Mg diffusion along the Cu(111)/β-Si3N4(0001) coincidence interface (lattices matched 9:1 by surface cells, in-plane rotation 0°, Si3N4 lattice strained to fit by -0.3% and -0.3%) was studied in RPBE (remark: the same calculation in r2SCAN missed its lab check; an idealized interface; may depend on the cell's width), where its energy of the Mg interstitial or interstitialcy above the most stable state of Mg there equals 0.23 eV.